Formula	Space group	Case	Theory	Remark	Result
Mo	Im-3m	free-standing 0.63 nm thick (100) film, 4 atomic layers, with 10.1 N atoms/nm² adsorbed in an ordered layer on the top face	RPBE on rescaled r2SCAN geometries	this method missed its lab check on elements' work functions	work function Φ averaged over both faces 3.64 eV
adlayer of acac on Ru/Si-terminated CsCl-type RuSi(110)	-	1.7 nm² cell, acac: acetylacetonate	rev-vdW-DF2	-	work function at an adsorbate density of 0.6 nm⁻² 4.46 eV; mean atoms-in-molecules (Bader) net charge per adsorbate at 0.6 per square nanometre -0.94 e; work function at an adsorbate density of 1.2 nm⁻² 3.99 eV; mean atoms-in-molecules (Bader) net charge per adsorbate at 1.2 per square nanometre -0.98 e; work function at an adsorbate density of 1.8 nm⁻² 4.07 eV; mean atoms-in-molecules (Bader) net charge per adsorbate at 1.8 per square nanometre -1.40 e
single Cs atom on S-deficient freestanding monolayer 1H-TaS2, one S atom removed from the top surface	-	relaxed adsorption geometry, approach from above, periodic sheet of 47 atoms	rev-vdW-DF2	-	work function on the side with the atom 4.58 eV
Ir adatom on free-standing tetravacancy graphene (missing one C and its 3 nearest neighbours)	-	adatom at its adsorption site, supercell with 68 sheet atoms	r2SCAN+rVV10	-	work function on the side with the atom 4.87 eV
Cu	#225	suspended (100)-oriented film, 5.01 nm in thickness,, 28 ML thick	PBEsol on rescaled r2SCAN geometries	this method missed its lab check on elements' work functions	work function Φ 4.64 eV
Au(100) + 17.8 Br/nm² (adsorbed on the bare surface)	-	lateral cell area of 1.34 nm²	RPBE//r2SCAN+rVV10	a rebuilt layer, which a real surface needn't reach; r2SCAN+rVV10 missed its lab check on level shifts	Φ 6.00 eV; work function shift with respect to the unmodified surface 1.15 eV
W(110) + 3.5 Cl/nm² (adsorbed on the bare surface)	-	lateral cell area of 0.85 nm²	RPBE//r2SCAN+rVV10	r2SCAN+rVV10 missed its lab check on level shifts	Φ 4.27 eV; work function shift with respect to the unmodified surface -0.37 eV
BH adsorbed on Pt(111)	-	simulation cell of 1.29 nm² in the surface plane	rev-vdW-DF2	-	work function at an adsorbate density of 7.0 nm⁻² 5.61 eV; mean atoms-in-molecules (Bader) net charge per adsorbate at 7.0 per square nanometre 0.50 e; work function at an adsorbate density of 9.3 nm⁻² 5.51 eV; mean atoms-in-molecules (Bader) net charge per adsorbate at 9.3 per square nanometre 0.49 e; work function at an adsorbate density of 11.7 nm⁻² 5.38 eV; mean atoms-in-molecules (Bader) net charge per adsorbate at 11.7 per square nanometre 0.47 e
adlayer of Me-amd on Ni/Si-terminated NiSi(010) (axes b < a < c)	-	1.73 nm² cell, Me-amd: N,N'-dimethylacetamidinate	rev-vdW-DF2	-	work function at an adsorbate density of 0.6 nm⁻² 3.98 eV; mean atoms-in-molecules (Bader) net charge per adsorbate at 0.6 per square nanometre -0.87 e; work function at an adsorbate density of 1.2 nm⁻² 3.23 eV; mean atoms-in-molecules (Bader) net charge per adsorbate at 1.2 per square nanometre -0.90 e; work function at an adsorbate density of 1.7 nm⁻² 2.65 eV; mean atoms-in-molecules (Bader) net charge per adsorbate at 1.7 per square nanometre -0.93 e
Ta	#229	unsupported nanowire of diameter 1.73 nm with its axis along [111], made, periodic cell containing 37 atoms	PBEsol on rescaled r2SCAN geometries	this method missed its lab check on elements' work functions	work function Φ 4.42 eV
coherent epitaxial Pt film on Ag(110)	-	1 monolayer	r2SCAN+rVV10	-	WF 5.33 eV; d_min between first-ML atoms and substrate Ag 2.69 angstrom; Bader charge per atom in the first layer -0.30 e; magnitude of the Hirshfeld spin population N↑ − N↓ per atom in the top layer 0.00 μ_B; top-layer εd relative to EF -1.54 eV
pseudomorphic Re on Rh(111)	-	2 monolayers	r2SCAN+rVV10	the slab's magnetism may be an artefact	WF 5.26 eV; d_min between first-ML atoms and substrate Rh 2.69 angstrom; Bader charge per atom in the first layer 0.24 e; magnitude of the Hirshfeld spin population N↑ − N↓ per atom in the top layer 0.00 μ_B; top-layer εd relative to EF -0.61 eV
pseudomorphic W on Ag(110)	-	2 monolayers	r2SCAN+rVV10	-	WF 4.04 eV; d_min between first-ML atoms and substrate Ag 2.93 angstrom; Bader charge per atom in the first layer 0.21 e; magnitude of the Hirshfeld spin population N↑ − N↓ per atom in the top layer 0.00 μ_B; top-layer εd relative to EF 0.37 eV
Rh	#225	suspended (100)-oriented film, 1.14 nm in thickness,, thickness: 6 atomic layers, adsorbate: N (ordered, top side only), coverage: 6.9 atoms/nm²	PBEsol on rescaled r2SCAN geometries	this method missed its lab check on elements' work functions	work function Φ averaged over both faces 5.31 eV
WSi2	I4/mmm	free-standing 0.58 nm diameter [110] nanowire, 9 atoms per repeat, as W3Si6	PBEsol on rescaled r2SCAN geometries	this method missed its lab check on elements' work functions; partly reconstructed from the ideal cut	work function Φ 4.77 eV
SiF adsorbed on Ir(211)	-	simulation cell of 1.09 nm² in the surface plane	rev-vdW-DF2	at best metastable in rev-vdW-DF2; a forced packing, past saturation	work function at an adsorbate density of 12.8 nm⁻² 5.95 eV
(100) facet of TiN, N/Ti-terminated, with adsorbed N(CH3)2	-	simulation cell of 1.07 nm² in the surface plane	rev-vdW-DF2	a forced packing, past saturation	work function at an adsorbate density of 6.5 nm⁻² 3.31 eV; mean atoms-in-molecules (Bader) net charge per adsorbate at 6.5 per square nanometre -0.48 e
coherent epitaxial Cu film on Co(0001)	-	1 monolayer	r2SCAN+rVV10	-	WF 5.07 eV; d_min between first-ML atoms and substrate Co 2.53 angstrom; Bader charge per atom in the first layer -0.05 e; magnitude of the Hirshfeld spin population N↑ − N↓ per atom in the top layer 0.02 μ_B; top-layer εd relative to EF -2.69 eV
an adlayer of atomic N on Si-terminated TiSi(210) (axes b < c < a)	-	0.97 nm² cell	rev-vdW-DF2	-	work function at an adsorbate density of 1.0 nm⁻² 4.75 eV; mean atoms-in-molecules (Bader) net charge per adsorbate at 1.0 per square nanometre -1.70 e; work function at an adsorbate density of 4.1 nm⁻² 5.11 eV; mean atoms-in-molecules (Bader) net charge per adsorbate at 4.1 per square nanometre -1.69 e; work function at an adsorbate density of 6.2 nm⁻² 5.32 eV; mean atoms-in-molecules (Bader) net charge per adsorbate at 6.2 per square nanometre -1.71 e
PtAl	#198	unsupported nanowire of diameter 1.18 nm with its axis along [111], made, 64 atoms per unit cell, composition Al32Pt32	RPBE on rescaled r2SCAN geometries	this method missed its lab check on elements' work functions	work function Φ 4.52 eV
Ru	#194	suspended (10-10)-oriented film, 1.17 nm in thickness,, slab of 10 atomic layers cleaved to leave Ru 0.78 Å above the underlying plane on each face	RPBE on rescaled r2SCAN geometries	this method missed its lab check on elements' work functions	work function Φ 4.61 eV
Al(110) + 1.1 H/nm² (adsorbed on the bare surface)	-	lateral cell area of 0.90 nm²	r2SCAN+rVV10	this method missed its lab check on level shifts	Φ 4.39 eV; work function shift with respect to the unmodified surface 0.21 eV
MoSi2	#139	unsupported nanowire of diameter 1.65 nm with its axis along [100], made, 51 atoms per unit cell, composition Mo17Si34	PBEsol on rescaled r2SCAN geometries	this method missed its lab check on elements' work functions	work function Φ 4.53 eV
adlayer of iPr-amd on Al/Co-terminated CoAl(110)	-	1.6 nm² cell, iPr-amd: N,N'-diisopropylacetamidinate	rev-vdW-DF2	-	work function at an adsorbate density of 1.3 nm⁻² 3.65 eV; mean atoms-in-molecules (Bader) net charge per adsorbate at 1.3 per square nanometre -1.32 e; work function at an adsorbate density of 1.9 nm⁻² 3.24 eV; mean atoms-in-molecules (Bader) net charge per adsorbate at 1.9 per square nanometre -1.11 e
Au grown pseudomorphically on monolayer MoS2	-	1 monolayer	r2SCAN+rVV10	-	WF 6.08 eV; d_min between first-ML atoms and substrate S 2.68 angstrom; Bader charge per atom in the first layer 0.01 e; magnitude of the Hirshfeld spin population N↑ − N↓ per atom in the top layer 0.00 μ_B; top-layer εd relative to EF -2.56 eV
MoP	#187	unsupported nanowire of diameter 0.48 nm with its axis along [2-1-10], made, 4 atoms per unit cell, composition Mo2P2	PBEsol on rescaled r2SCAN geometries	this method missed its lab check on elements' work functions	work function Φ 4.44 eV
adlayer of atomic N on Mo/N-terminated β-Mo2N(001)	-	simulation cell of 1.08 nm² in the surface plane	rev-vdW-DF2	the surface itself rearranges	work function at an adsorbate density of 9.3 nm⁻² 6.08 eV; mean atoms-in-molecules (Bader) net charge per adsorbate at 9.3 per square nanometre -1.14 e
H/CoSi2(110) adlayer system with atomic H on the mixed Co/Si termination	-	simulation cell of 1.21 nm² in the surface plane	rev-vdW-DF2	lies above a mixture of thinner and denser layers in rev-vdW-DF2	work function at an adsorbate density of 2.5 nm⁻² 5.04 eV; mean atoms-in-molecules (Bader) net charge per adsorbate at 2.5 per square nanometre -0.49 e
Pt grown pseudomorphically on monolayer WSe2	-	3 ML thick	r2SCAN+rVV10	-	WF 4.90 eV; d_min between first-ML atoms and substrate Se 2.50 angstrom; Bader charge per atom in the first layer -0.09 e; magnitude of the Hirshfeld spin population N↑ − N↓ per atom in the top layer 0.00 μ_B; top-layer εd relative to EF -2.07 eV
Si-terminated C49-TiSi2(021) (lattice parameters a < c < b) covered with atomic oxygen	-	simulation cell of 1.36 nm² in the surface plane	rev-vdW-DF2	lies above a mixture of thinner and denser layers in rev-vdW-DF2	work function at an adsorbate density of 5.9 nm⁻² 5.39 eV; mean atoms-in-molecules (Bader) net charge per adsorbate at 5.9 per square nanometre -1.45 e; work function at an adsorbate density of 7.4 nm⁻² 5.36 eV; mean atoms-in-molecules (Bader) net charge per adsorbate at 7.4 per square nanometre -1.48 e
RuAl	#221	suspended (111)-oriented film, 0.78 nm in thickness,, 9-atomic-layer slab, Al termination on both surfaces, ordered H overlayer adsorbed on the upper one at a coverage of 6.5 atoms/nm²	r2SCAN	this method missed its lab check on elements' work functions	work function Φ averaged over both faces 4.68 eV
CuAl2	#140	suspended (110)-oriented film, 0.99 nm in thickness,, ordered hydrogen adsorption at 4.9 atoms/nm² on the upper face of a slab of 9 atomic planes, each side ending in Al initially 1.35 Å from the Al plane beneath	r2SCAN	this method missed its lab check on elements' work functions	work function Φ averaged over both faces 4.40 eV